Mn6SnBi in P-6m2 (-1% biaxial strain in the (11-20) plane) was studied in LDA, where its magnetization M equals 1.44 μB/atom.
AuCuSn2 in R3 (+1% biaxial strain in the (0001) plane) was studied in r²SCAN, where its cell parameter a equals 7.475 Å, its c lattice constant equals 15.74 Å, its ρ equals 9.772 g/cc, its average nearest-neighbour interatomic distance equals 2.650 Å, its smallest first-neighbour distance of copper equals 2.487 Å and its longest Cu–X distance (X = first-shell neighbor) equals 2.908 Å.